Calculated properties

rigid-ion Morse (force field) gives Sn3GeO8 (C2/m) (+4.5% biaxial strain in the (010) plane, other dimensions held) a strain-induced change in total energy of 63.74 meV atom⁻¹ and an average in-plane normal stress (+ tensile, − compressive) of 17.54 GPa.

rev-vdW-DF2 gives In7GaTe4Se4 (Pm) (+1% uniaxial strain along [100]) a strain-induced change in total energy of 0.453 meV atom⁻¹ and a longitudinal stress in uniaxial tension (+) or compression (−) of 0.454 GPa.